Computed values

[Ti(C$_2$H$_4$NO$_2$)$_2$(OH)$_2$] (solvent: water), distorted octahedral, singlet, ligand bound by 2 amine N and 2 carboxyl O; ligand, in any protonation state: glycinate
functional: B3LYP-D4/C-PCM with no outer waters
d$_{min}$(Ti–O_carboxyl): 1.962 Å
length of the longest titanium–carboxyl oxygen bond: 2.005 Å
shortest bond length from Ti to the ligand's amine N: 2.198 Å
longest bond length from Ti to the ligand's amine N: 2.302 Å
shortest Ti–O(hydroxide) distance: 1.811 Å
Ti–OH bond length (max): 1.837 Å